* amorphous SiO2 with 4.1×10¹⁴ OH/cm², reaction O-H* + Ru(tmm)(CO)3 → O-Ru(CO)3(tmm·H)* (Ru(tmm)(CO)3 = tricarbonyl(trimethylenemethane)ruthenium) at a full inhibitor layer of trimethoxy(propyl)silane (bound by Si(nPr)(OMe)3 + H* → SiC5H13O2* + CH4O; 2.8 per nm²), less one molecule per cell,, 1.45 nm² cell, gas at 10 Pa: transition-state theory on r²SCAN+rVV10 (remark: not checked against measurements; an unconfirmed saddle; one patch of a glass that a learned potential made; the slab has a lower form; with estimated vibrations) Arrhenius activation energy of the reaction from the adsorbed state (250 °C) 1.36 eV, log10 of the prefactor of the reaction from the adsorbed state in s⁻¹ (250 °C) 12.1, log10 of the rate constant of the reaction from the adsorbed state in s⁻¹ (250 °C) -1.0, log10 of the reverse rate constant in s⁻¹ (250 °C) 4.4, log10 of the forward rate per site in s⁻¹, ignoring the reverse reaction (250 °C) -7.4